DFT results

Formula	Symmetry	Case	Theory	Remark	Result
hafnium zirconate	Pc	complex of Ga substituting for Hf and an O vacancy defect, on the O sublattice with 2 Hf and 1 Zr neighbours, average bond length 2.11 Å, total magnetization 1 μB for q = 0 and 0 μB for q = -1	DFT-r2SCAN	one charge is never the lowest (negative U); the host also self-traps holes; such energies were too low in their lab check	photon energy of vertical emission on hole capture at charge -1, if radiative 0.97 eV; vertical optical ionization energy, hole to the valence band, initial charge state 0 4.05 eV
tetragonal strontium titanium trioxide	-	Ir substituting for Ti, spin state with total moment 3 μB for defect charge +2 and 2 μB for defect charge +1	DD-r2SCAN	depends on the cell's size; may include a distortion of the host itself; such values missed their lab check	vertical PL energy, conduction band electron captured by the defect at q = +2 1.37 eV; vertical photoionization energy for electron emission from charge state +1 3.13 eV; photon energy of vertical emission on hole capture at charge +1, if radiative 0.62 eV; vertical optical ionization energy, hole to the valence band, initial charge state +2 2.38 eV
monoclinic hafnium(IV) oxide	-	complex of Ca substituting for Hf and an O vacancy defect, 3-fold Hf-coordinated O site, mean distance 2.08 Å, total magnetic moment 0 μB for q = +2 and 1 μB for q = +1, metastable configuration for q = +1	DD-r2SCAN	one charge is never the lowest (negative U); the host also self-traps holes; such values missed their lab check	photon energy of vertical emission on hole capture at charge +1, if radiative 3.07 eV; vertical optical ionization energy, hole to the valence band, initial charge state +2 5.48 eV
rutile (titanium(IV) oxide)	-	Tc substituting for Ti, spin state with total moment 2 μB for defect charge +1 and 3 μB for defect charge 0	DFT-r2SCAN	depends on the cell's size; the host also self-traps holes; such energies were too low in their lab check	photon energy of vertical emission on hole capture at charge 0, if radiative 0.28 eV; vertical optical ionization energy, hole to the valence band, initial charge state +1 1.71 eV
4H-carborundum	-	complex of P substituting for C and a native C interstitial, quasi-cubic (k) C site, total magnetic moment 0 μB for q = +3 and 1 μB for q = +2, metastable configuration for q = +3	DD-r2SCAN	it has rearranged away from the named sites; the pair isn't bound at some charges; such values missed their lab check	vertical PL energy, conduction band electron captured by the defect at q = +3 2.28 eV; vertical optical ionization energy, hole to the valence band, initial charge state +3 1.22 eV
elemental silicon	-	complex of substitutional Bi and a native Si interstitial, N↑ − N↓ equivalent to 1 μB at q = +2 and 0 μB at q = +1, higher-lying local minimum at q = +1	DD-r2SCAN	one charge is never the lowest (negative U); it has rearranged away from the named sites; the pair isn't bound at some charges; such values missed their lab check	vertical PL energy, conduction band electron captured by the defect at q = +2 0.55 eV; vertical photoionization energy for electron emission from charge state +1 1.03 eV; photon energy of vertical emission on hole capture at charge +1, if radiative 0.12 eV; vertical optical ionization energy, hole to the valence band, initial charge state +2 0.60 eV
zinc monoxide	-	Cu substituting for Zn, spin state with total moment 2 μB for defect charge +1 and 1 μB for defect charge 0	DFT-HSE06	such energies were too low in their lab check	vertical PL energy, conduction band electron captured by the defect at q = +1 1.64 eV; vertical optical ionization energy, hole to the valence band, initial charge state +1 0.91 eV
monoclinic zirconium(IV) oxide	P2$_{1}$/c	native Zr interstitial, spin state with total moment 1 μB for defect charge +1 and 0 μB for defect charge 0	HISS	such values missed their lab check	vertical PL energy, conduction band electron captured by the defect at q = +1 0.13 eV; vertical photoionization energy for electron emission from charge state 0 1.43 eV
low quartz (silicon(IV) oxide)	-	complex of F substituting for O and Hf substituting for Si, N↑ − N↓ equivalent to 0 μB at q = +1 and 1 μB at q = 0, higher-lying local minimum at q = +1	HISS	it has rearranged away from the named sites; one charge is never the lowest (negative U); such values missed their lab check	vertical PL energy, conduction band electron captured by the defect at q = +1 0.33 eV; vertical photoionization energy for electron emission from charge state 0 6.72 eV; photon energy of vertical emission on hole capture at charge 0, if radiative 2.25 eV; vertical optical ionization energy, hole to the valence band, initial charge state +1 8.64 eV
alpha-aluminum(III) oxide	-	complex of Si substituting for Al and H at an interstitial site, N↑ − N↓ equivalent to 1 μB at q = +1 and 0 μB at q = 0, higher-lying local minimum at q = 0	HISS	one charge is never the lowest (negative U); such values missed their lab check	vertical PL energy, conduction band electron captured by the defect at q = +1 1.68 eV; vertical photoionization energy for electron emission from charge state 0 7.00 eV; photon energy of vertical emission on hole capture at charge 0, if radiative 2.45 eV; vertical optical ionization energy, hole to the valence band, initial charge state +1 7.76 eV
bixbyite diindium trioxide	Ia-3	Te substituting for O, N↑ − N↓ equivalent to 1 μB at q = +3 and 0 μB at q = +2, higher-lying local minimum at q = +3	DFT-r2SCAN	it has rearranged away from the named sites; one charge is never the lowest (negative U); such energies were too low in their lab check	vertical PL energy, conduction band electron captured by the defect at q = +3 0.60 eV